hexagonal KCu2Au3 (No. 191) by r2SCAN+rVV10 => K0 99 GPa
orthorhombic Be2PN3 (No. 36) by DFT (r2SCAN) => G-modulus 195 GPa, E-modulus 456 GPa
rhombohedral CaTa4C5 (No. 166) by DFT (PBEsol) => K0 259 GPa
orthorhombic Cu2SiO3 (No. 38) by DFT (r2SCAN) => density ρ 3.06 g cm⁻³, signed distance to the hull of all other phases (positive above) 149 meV/atom, cohesive energy 5.12 eV atom⁻¹
Zn2NiO4 (P4122), (110) surface, no spin by DFT (r2SCAN) => specific surface energy 1.45 J/m²
trigonal Pd3Ag2Au4 (No. 157), (0001) face, slab: large by DFT (r2SCAN) => adsorption energy E_ads of O at the r2SCAN level 2.21 eV, E_ads of OOH (r2SCAN) 4.08 eV, r²SCAN adsorption energy difference ΔE_O − ΔE_OOH -1.87 eV
orthorhombic Ba2ScIrO3 (No. 63) by DFT (r2SCAN) => K0 87 GPa
NaSr6O6F (P1) by DFT (PBEsol) => net magnetic moment μ 0.00 Bohr magnetons per atom
hexagonal TaNbV16N18 (No. 187) by DFT (r2SCAN) => density ρ 7.05 g cm⁻³, signed distance to the hull of all other phases (positive above) 24 meV/atom, cohesive energy 6.19 eV atom⁻¹, total DOS at the Fermi energy 0.10 per eV per atom
monoclinic Cu5Al5GeO12 (No. 10) by r2SCAN+U+rVV10 => formation energy per atom -2.29 eV atom⁻¹
trigonal La3GdNi4 (No. 156) by DFT (r2SCAN) => G-modulus 9 GPa, E-modulus 25 GPa
2H-molybdenum ditelluride by the study of doping limits (r2SCAN+rVV10, against HSE06's band edges) => Fermi-level limit for hole doping, measured upward from the top of the valence band -1.19 eV, n-type pinning energy below the CBM -0.85 eV
LuNi4As2 (P42/mnm), (301) surface, no spin by DFT (r2SCAN) => specific surface energy 1.62 J/m²
tetragonal BaZrBi (No. 139), face: (0 0 1) by r2SCAN+rVV10 => Wulff-averaged surface energy 0.50 J/m², area fraction of the dominant facet family in the Wulff shape 55 %, flatness of the crystal's equilibrium form 2.52, elongation of the equilibrium crystal shape 1, nanoparticle formation energy (size 5 nm) -0.469 eV atom⁻¹, proportion of the equilibrium crystal habit covered by {001} faces 55 %
trigonal La6Rh5 (No. 162), ion: Rh, by: vacancy, directions: 1 by r2SCAN (on a learned potential's structures, which DFT didn't relax again where its forces were small, with any size correction from that potential's own relaxations) => migration energy for vacancy-mediated Rh diffusion along the most favorable pathway 0.55 eV
hexagonal Ga3Mo2S7 (No. 174) by DFT (r2SCAN) => net magnetic moment μ 0.00 Bohr magnetons per atom
tetragonal Hf3Zr3Os4Tl3 (No. 107), (001) face, slab: large by RPBE => E_ads(H) from RPBE -0.36 eV
trigonal Bi4In2S9 (No. 165) by r2SCAN+rVV10 => volume 25.5 Å³/atom
orthorhombic hafnium disulfide (No. 62) by r2SCAN+rVV10 => G-modulus 30 GPa, E-modulus 73 GPa
orthorhombic CaNbO3 (No. 62), (101) face by DFT (r2SCAN) => specific surface energy 1.35 J/m²
orthorhombic LiAl2AsS2 (No. 36) by DFT (r2SCAN) => net magnetic moment μ 0.00 Bohr magnetons per atom
tetragonal vanadium arsenide (No. 109) by r2SCAN+rVV10 => K0 111 GPa
monoclinic ZnInAlO4 (No. 10) by r2SCAN+rVV10 => G-modulus 71 GPa, E-modulus 189 GPa
triclinic SrCaPrSbO6 (No. 2) by DFT (r2SCAN) => formation energy per atom -2.81 eV atom⁻¹